Task: estimate the DFT-r2SCAN result for tetragonal AlRhNi2 in P4/mmm (cell parameters taken from Pt2RhAl).
Answer: minimum optical phonon frequency ω_min at the Γ point (imaginary modes negative) 114.5 cm^-1